{"compound": "Cu2Ge(PO4)2(OH)2·4H2O", "space_group": "P21/c, No. 14", "method": "r2SCAN", "electron DOS effective mass [mₑ]": 14, "conduction band effective density of states N_c at room temperature [cm⁻³]": 1.3e+21, "energy distance to the next-lowest conduction band with the same spin orientation [eV]": 0.00, "hole effective mass m_h* [mₑ]": 27, "hole DOS effective mass [mₑ]": 20, "N_v at room temperature [cm⁻³]": 2.2e+21}
{"compound": "Ca2Y3Pt2", "space_group": "C2/m, No. 12", "method": "r2SCAN", "average volume of calcium atoms by Bader partitioning [Å^3]": 17.4, "average volume of yttrium atoms by Bader partitioning [Å^3]": 26.5, "average volume of platinum atoms by Bader partitioning [Å^3]": 41.9}
{"compound": "K3CePu3Se8", "space_group": "R-3m", "method": "r²SCAN+rVV10", "Ce spin moment magnitude (with SOC) [μ_B]": 0.65, "Pu spin moment magnitude (with SOC) [μ_B]": 4.52, "net spin magnetisation including spin-orbit coupling [μB per formula unit]": 14.56}
{"compound": "RaPb2As2", "space_group": "R-3m, No. 166", "method": "r²SCAN+rVV10", "average volume of radium atoms by Bader partitioning [Å^3]": 31.9, "average volume of lead atoms by Bader partitioning [Å^3]": 31.5, "average volume of arsenic atoms by Bader partitioning [Å^3]": 34.2}
{"compound": "Cs2CuF5", "space_group": "P4/mmm", "method": "r2SCAN", "Cs 5p orbital occupancy per atom": 6.0, "occupied Cs 5p band center relative to the valence band maximum [eV]": -4.96, "Cu 3d orbital occupancy per atom": 8.7, "occupied Cu 3d band center relative to the valence band maximum [eV]": -3.35, "F 2p orbital occupancy per atom": 5.7, "occupied F 2p band center relative to the valence band maximum [eV]": -1.83}
{"compound": "Hf3Zr3CoGa2", "space_group": "P-62m, No. 189", "method": "r2SCAN", "net spin moment [μB/atom]": 0.10}
{"compound": "Sc5Bi2As2", "space_group": "Cmce", "method": "r2SCAN", "theoretical band gap [eV]": 0.00}
{"compound": "Mn5Co6Sb", "space_group": "Immm", "method": "r2SCAN", "Mn–Co nearest-neighbor distance [angstrom]": 2.44, "Co–Sb nearest-neighbor distance [angstrom]": 2.54}
{"compound": "TiMo2Te6", "space_group": "C2/m, No. 12", "method": "r²SCAN+rVV10", "average interband dielectric loss factor ε″ over the 800–2500 nm band": 13}
{"compound": "ordered Fe2CoSn0.5Si0.5", "space_group": "P-4m2, No. 115", "method": "r2SCAN", "volume per atom [Å^3/atom]": 12.1}
{"compound": "Rb3BiPu2Te6", "space_group": "C2/m", "method": "r²SCAN+rVV10", "energy above the ground-state hull [meV per atom]": 2, "crystal binding energy relative to isolated atoms [eV/atom]": 3.50, "crystal density [g/cm3]": 6.17}
{"compound": "C14H12N2O10Zn", "space_group": "P21/c", "method": "r²SCAN+rVV10", "H–O nearest-neighbor distance [angstrom]": 0.98, "H–C nearest-neighbor distance [angstrom]": 1.08, "C–O nearest-neighbor distance [angstrom]": 1.24, "N–C nearest-neighbor distance [angstrom]": 1.33, "C–C nearest-neighbor distance [angstrom]": 1.38, "N–Zn nearest-neighbor distance [angstrom]": 2.05}
{"compound": "Ag5Co3F12", "space_group": "P-62m", "method": "r²SCAN+U", "worst-axis ρ_0λ [×10⁻¹⁶ Ω m²]": 237, "spin polarization P of the electric current [%]": -99}
{"compound": "Zr2VNi4As4", "space_group": "Pm, No. 6", "method": "r2SCAN", "volume per atom [Å^3/atom]": 15.3}
{"compound": "Ti2PdPtCu2Ga2", "space_group": "P-4m2, No. 115", "method": "r2SCAN", "second-order elastic constant C11 [GPa]": 255, "second-order elastic constant C12 [GPa]": 84.5, "second-order elastic constant C13 [GPa]": 170, "second-order elastic constant C33 [GPa]": 171, "second-order elastic constant C44 [GPa]": 85.1, "second-order elastic constant C66 [GPa]": 0.6}
{"compound": "Cu2AgZn8", "space_group": "C2/m, No. 12", "method": "r2SCAN", "bare Drude plasma energy [eV]": 8.61, "lowest of the three principal unscreened plasma energies [eV]": 7.84, "first (lowest) plasmon energy [eV]": 11.86, "−ε′/ε″ (633 nm)": 0.99, "fraction of incident sunlight absorbed by an opaque specimen [%]": 21, "daylight transmission at 10 nm thickness [%]": 17}
{"compound": "Rb3TbEr2S6", "space_group": "C2/m, No. 12", "method": "r²SCAN+rVV10", "electron DOS effective mass [mₑ]": 1.3, "conduction band effective density of states N_c at room temperature [cm⁻³]": 3.8e+19, "energy of the next conduction band above the lowest one [eV]": 0.51, "hole effective mass m_h* [mₑ]": 0.89, "hole DOS effective mass [mₑ]": 1.7, "N_v at room temperature [cm⁻³]": 5.8e+19}
{"compound": "Sr2Pt4BiAs3", "space_group": "P-4m2, No. 115", "method": "r2SCAN", "formation energy from the elements [eV/atom]": -0.73}
{"compound": "ZrRhAu2", "space_group": "I-4m2", "method": "r2SCAN", "R at λ = 450 nm [%]": 53, "R at λ = 550 nm [%]": 57, "R at λ = 633 nm [%]": 52, "R at λ = 650 nm [%]": 52}
{"compound": "C6H14N8O4", "space_group": "P21/c, No. 14", "method": "r²SCAN+rVV10", "C 2p orbital occupancy per atom": 2.1, "occupied C 2p band center relative to the valence band maximum [eV]": -6.56, "H 1s orbital occupancy per atom": 0.5, "occupied H 1s band center relative to the valence band maximum [eV]": -8.64, "O 2p orbital occupancy per atom": 4.7, "occupied O 2p band center relative to the valence band maximum [eV]": -4.23}
{"compound": "FeTa4Te4", "space_group": "Pbam, No. 55", "method": "r²SCAN+rVV10", "Fermi-level density of states g(E_F) in the presence of SOC [per eV per atom]": 0.30}
{"compound": "PdGeIrO6", "space_group": "P-31c, No. 163", "method": "r2SCAN", "average volume of palladium atoms by Bader partitioning [Å^3]": 12.3, "average volume of germanium atoms by Bader partitioning [Å^3]": 6.0, "average volume of iridium atoms by Bader partitioning [Å^3]": 11.2, "average volume of oxygen atoms by Bader partitioning [Å^3]": 10.6}
{"compound": "C16H10CoN12", "space_group": "C2/m, No. 12", "method": "r²SCAN+rVV10", "formation energy from the elements [eV/atom]": 0.13}
{"compound": "Au8In3Ga2", "space_group": "C2/m", "method": "r2SCAN", "Ga 4s orbital occupancy per atom": 1.4, "centre of gravity of the occupied Ga 4s states with respect to the Fermi energy [eV]": -6.65, "Ga 4p orbital occupancy per atom": 2.3, "centre of gravity of the occupied Ga 4p states with respect to the Fermi energy [eV]": -4.01}